DFT results

Mo₃N₄ (Pbcn) was studied in r2SCAN, where its net magnetic moment μ equals 0.0 μB/atom.

Within r2SCAN, AlRhZrO5 (P63mc) is found to have a net magnetic moment μ of 0.0 μB/atom.

Within r2SCAN+rVV10, NiZnAsBr (Pmmn) is found to have a net magnetic moment μ of 0.0 μB/atom.

FePtGe₂ (Pmc2₁) was studied in r2SCAN, where its net magnetic moment μ equals 0.0 μB/atom.

Within r2SCAN, LaMn3Cr4O12 (Im-3) is found to have a net magnetic moment μ of 0.0 μB/atom.

Within SCAN, MnTiO₄ (I4₁md) is found to have a net magnetic moment μ of 0.0 μB/atom.

Within r2SCAN, Ti4Ta2C5 (C2/m) is found to have a net magnetic moment μ of 0.0 μB/atom.

Within r2SCAN, Ti₇Ge (C2/m) (remark: the magnetic order is undecided) is found to have a net magnetic moment μ of 0.0 μB/atom.

Within r2SCAN, TiWO₄ (P2₁) is found to have a net magnetic moment μ of 0.0 μB/atom.

Within r2SCAN, Cu2ZnGe2 (P3m1) is found to have a net magnetic moment μ of 0.0 μB/atom.

NiTi₂NbN₅ (Cmcm) was studied in r2SCAN, where its net magnetic moment μ equals 0.0 μB/atom.

Within r2SCAN+rVV10, Au2SnMoS6 (Imm2) is found to have a net magnetic moment μ of 0.0 μB/atom.

Within r2SCAN+U, V₂MoO₅ (P2₁/c) (remark: the magnetic order is undecided) is found to have a net magnetic moment μ of 0.8 μB/atom.

BiGaZrO5 (P-1) was studied in r2SCAN+rVV10, where its net magnetic moment μ equals 0.0 μB/atom.

Within r2SCAN+U, MnV₄O₅ (P6₃/mmc) is found to have a net magnetic moment μ of 0.0 μB/atom.

MgWAg2 (Fm-3m) was studied in r2SCAN, where its net magnetic moment μ equals 0.0 μB/atom.

Bi2SnSb2Se4 (P-3m1) was studied in optB86b-vdW, where its net magnetic moment μ equals 0.0 μB/atom.

Within r2SCAN, FeZnGaGe (P21/c) (remark: the magnetic order is undecided) is found to have a net magnetic moment μ of 0.0 μB/atom.

Within r2SCAN+rVV10, BiMo₂O₇ (P2₁/m) is found to have a net magnetic moment μ of 0.0 μB/atom.

manganese(II) sulfide (MnS) (P4/nmm) was studied in HSE06, where its net magnetic moment μ equals 0.0 μB/atom.

Within r2SCAN, Li3Ni2As2Cl (I4/mmm) is found to have a net magnetic moment μ of 0.0 μB/atom.

RbLiFe2O4 (P-62c) was studied in r2SCAN+U, where its net magnetic moment μ equals 0.0 μB/atom.

Within r2SCAN, double perovskite NaNdMnWO₆ (remark: 4f moments left out) is found to have a net magnetic moment μ of 0.0 μB/atom.

Within r2SCAN+rVV10, RuWO₄ (Cmm2) is found to have a net magnetic moment μ of 0.0 μB/atom.

Within r2SCAN, Nb₃InBi (P4/nmm) is found to have a net magnetic moment μ of 0.0 μB/atom.

Within r2SCAN, Cu₅Si₃ (P2₁/m) is found to have a net magnetic moment μ of 0.0 μB/atom.

LaVO3 (Pnma) was studied in r2SCAN, where its net magnetic moment μ equals 0.0 μB/atom.

Within r2SCAN+rVV10, BiGaO₂(CO₃) (Pnma) is found to have a net magnetic moment μ of 0.0 μB/atom.

Within r2SCAN, Y₃Pt₄Ge₄ (Immm) is found to have a net magnetic moment μ of 0.0 μB/atom.

Within r2SCAN, K₃Na₂SiP₃ (P2₁/c) is found to have a net magnetic moment μ of 0.0 μB/atom.

Within r2SCAN+rVV10, La₂VTe₄ (Imma) is found to have a net magnetic moment μ of 0.0 μB/atom.

Within r2SCAN, Ba₂Nd₂Cu₂Ti₂O₁₁ (P4/mmm) (remark: 4f moments left out) is found to have a net magnetic moment μ of 0.0 μB/atom.